First-principles data

With r2SCAN+rVV10, we obtain for Al1 Sb1 (Pnnm) a density ρ of 4.14 g/cm^3 and a crystal binding energy relative to isolated atoms of 3.33 eV/atom. Experiment gives Al1 Sb1 (cubic, F-43m) a density of 4.26 g/cm³ (298 K). Experiment gives Al1 Sb1 (zincblende, F-43m) a cohesive energy of 165 kcal/mol.
Calculations on Hf3 Mg1 N4 (P63/mmc) with r²SCAN yield a density ρ of 11.22 g/cm^3, an energy relative to competing phases of 19 meV/atom, a crystal binding energy relative to isolated atoms of 6.80 eV/atom and a DOS at the Fermi level of 0.09 per eV per atom.
With r²SCAN, we obtain for hexagonal NiSe (P63/mmc) a density ρ of 7.08 g/cm^3, an energy relative to competing phases of -13 meV/atom and a crystal binding energy relative to isolated atoms of 3.94 eV/atom. As measured, it has a density of 7.2 g/cm³ (hexagonal, 298 K). As measured, NiSe (phase not stated) has a cohesive energy of 728 kJ/mol (heats of formation).
Calculations on C4 Gd1 Y1 (Cmmm) with r²SCAN yield a density ρ of 5.69 g/cm^3, an energy relative to competing phases of 46 meV/atom and a DOS at the Fermi level of 0.28 per eV per atom.
With r²SCAN, we obtain for Ge3 Mo4 Zr1 (I4/mcm) a density ρ of 8.98 g/cm^3, an energy relative to competing phases of 238 meV/atom, a crystal binding energy relative to isolated atoms of 5.08 eV/atom and a DOS at the Fermi level of 0.68 per eV per atom.
Calculations on 2H-BaNiO3 (P63/mmc) with r2SCAN+U yield a density ρ of 6.13 g/cm^3 and an energy relative to competing phases of -69 meV/atom.
With r2SCAN+rVV10, we obtain for As2 Te2 W1 (R3m) a density ρ of 7.64 g/cm^3, an energy relative to competing phases of 23 meV/atom and a crystal binding energy relative to isolated atoms of 3.93 eV/atom.
With r²SCAN, we obtain for Ag2 As2 Si1 (I-42d) a density ρ of 6.35 g/cm^3, an energy relative to competing phases of 54 meV/atom and a crystal binding energy relative to isolated atoms of 3.24 eV/atom.
Calculations on Ag1 Au2 K2 (Immm) with GGA-PBEsol yield a density ρ of 7.20 g/cm^3, an energy relative to competing phases of 0 meV/atom and a DOS at the Fermi level of 0.25 per eV per atom.
Calculations on Al2 Be3 Pd1 (P63/mmc) with GGA-PBEsol yield a density ρ of 4.50 g/cm^3, an energy relative to competing phases of 47 meV/atom and a DOS at the Fermi level of 0.17 per eV per atom.
Calculations on KHgSbTe3 (P21/c) with r²SCAN yield a density ρ of 5.72 g/cm^3, an energy relative to competing phases of -9 meV/atom and a crystal binding energy relative to isolated atoms of 2.26 eV/atom.
Calculations on B1 Hf1 In1 Ir6 (P4/mmm) with r²SCAN yield a density ρ of 18.49 g/cm^3, an energy relative to competing phases of 13 meV/atom, a crystal binding energy relative to isolated atoms of 6.96 eV/atom and a DOS at the Fermi level of 0.39 per eV per atom.
Calculations on Ac1 Ca4 Ir1 (I4/m) with r²SCAN yield a density ρ of 4.09 g/cm^3, an energy relative to competing phases of 5 meV/atom, a crystal binding energy relative to isolated atoms of 3.44 eV/atom and a DOS at the Fermi level of 0.59 per eV per atom.
With r²SCAN, we obtain for NaVO2 (R-3m) a density ρ of 4.27 g/cm^3 and an energy relative to competing phases of -45 meV/atom.
With r2SCAN+rVV10, we obtain for Mg1 S8 Sc6 (Fm-3m) a density ρ of 3.29 g/cm^3, an energy relative to competing phases of 15 meV/atom, a crystal binding energy relative to isolated atoms of 5.58 eV/atom and a DOS at the Fermi level of 0.30 per eV per atom.
With r²SCAN, we obtain for Na2Ga2SiP4 (P-421m) a density ρ of 3.15 g/cm^3, an energy relative to competing phases of 96 meV/atom and a crystal binding energy relative to isolated atoms of 3.32 eV/atom.
Calculations on P2 W1 (Cmce) with rev-vdW-DF2 yield a density ρ of 8.80 g/cm^3 and a DOS at the Fermi level of 0.858 per eV per atom. Experimentally, P2 W1 (phase not stated) has a density of 9.17 g/cm³ (X-ray).
With r²SCAN, we obtain for VMoMn2Si2 (P-62m) a density ρ of 6.60 g/cm^3, an energy relative to competing phases of 27 meV/atom, a crystal binding energy relative to isolated atoms of 4.77 eV/atom and a DOS at the Fermi level of 0.41 per eV per atom.
With r2SCAN+rVV10, we obtain for B6 Hf1 Zr2 (R-3m) a density ρ of 7.77 g/cm^3, an energy relative to competing phases of 2 meV/atom, a crystal binding energy relative to isolated atoms of 7.36 eV/atom and a DOS at the Fermi level of 0.09 per eV per atom.
With r²SCAN, we obtain for Ge2 O6 Pt1 (P42/mnm) a density ρ of 8.15 g/cm^3, an energy relative to competing phases of 2 meV/atom and a crystal binding energy relative to isolated atoms of 4.77 eV/atom.
Calculations on Ru4 Sn1 Ti1 W1 Zn1 (P4/mmm) with HSE yield a density ρ of 11.73 g/cm^3 and an energy relative to competing phases of 80 meV/atom.
Calculations on As1 Rh1 Zr1 (F-43m) with GGA-PBEsol yield a density ρ of 8.14 g/cm^3 and an energy relative to competing phases of 99 meV/atom.
Calculations on N4 Rb2 Re1 Y1 (Pc) with r²SCAN yield a density ρ of 4.95 g/cm^3, an energy relative to competing phases of 40 meV/atom and a crystal binding energy relative to isolated atoms of 4.84 eV/atom.
With r2SCAN+rVV10, we obtain for As2 Ga1 Ge2 Li1 Si5 (P21/m) a density ρ of 3.74 g/cm^3, an energy relative to competing phases of 36 meV/atom and a crystal binding energy relative to isolated atoms of 4.07 eV/atom.
With r²SCAN, we obtain for Bi1 Ni1 O3 (P21/c) a density ρ of 8.55 g/cm^3, an energy relative to competing phases of 94 meV/atom and a crystal binding energy relative to isolated atoms of 4.18 eV/atom.
Calculations on Ge4 O24 Sr8 Ti1 Zr3 (Pm-3m) with r²SCAN yield a density ρ of 5.77 g/cm^3, an energy relative to competing phases of 10 meV/atom and a crystal binding energy relative to isolated atoms of 6.03 eV/atom.
Calculations on Fe1 Na1 O4 P1 (Pna21) with r2SCAN+U yield a density ρ of 2.90 g/cm^3 and an energy relative to competing phases of 41 meV/atom. As measured, Fe1 Na1 O4 P1 (maricite, Pnma) has a density of 3.66 g/cm³.
Calculations on HgGeTe (P3m1) with r2SCAN+rVV10 yield a density ρ of 8.21 g/cm^3, an energy relative to competing phases of 131 meV/atom, a crystal binding energy relative to isolated atoms of 2.41 eV/atom and a DOS at the Fermi level of 0.21 per eV per atom.
With r²SCAN, we obtain for Bi4 Nb2 O11 Sr1 Te1 (Pmc21) a density ρ of 7.90 g/cm^3, an energy relative to competing phases of 4 meV/atom and a crystal binding energy relative to isolated atoms of 5.10 eV/atom.
Calculations on BiRh3S6 (P-31c) with r²SCAN yield a density ρ of 5.59 g/cm^3, an energy relative to competing phases of 55 meV/atom and a crystal binding energy relative to isolated atoms of 4.15 eV/atom.
Calculations on Pt6GaAl (Fm-3m) with r²SCAN yield a density ρ of 17.75 g/cm^3, an energy relative to competing phases of 21 meV/atom, a crystal binding energy relative to isolated atoms of 5.63 eV/atom and a DOS at the Fermi level of 0.70 per eV per atom.
With r2SCAN+rVV10, we obtain for As1 Ga4 Sb3 (I-42m) a density ρ of 5.56 g/cm^3, an energy relative to competing phases of 15 meV/atom and a crystal binding energy relative to isolated atoms of 3.20 eV/atom.